DD-PBE0 on HSE06 geometries gives Sn(In)-Va(Zn) in monoclinic ZnGaInO4 (P2/m, No. 10) (Ga and Zn ordered in rows, charge 0, spin 1/2, on the In site with 6 O at a mean 2.19 Å, about C1 symmetry, nucleus: Zn with 4 O at 1.97 to 1.99 Å, 1.99 Å from the atom with the most spin) (remark: this charge is never the stable one) an eQV_zz/h (⁶⁷Zn) of 10.8 MHz and a Voronoi spin population of the atom of 0.001 electrons.
r2SCAN on HSE06 geometries gives Cu on Zn's site next to a vacancy of O in wurtzite ZnO (P63mc) (charge +2, spin 1/2, about Cs symmetry, nucleus: Zn with 4 O at 1.94 to 2.02 Å, 2.89 Å from the atom with the most spin, mean of 2 alike) an eQV_zz/h (⁶⁷Zn) of 9.25 MHz and a Voronoi spin population of the atom of 0.000 electrons.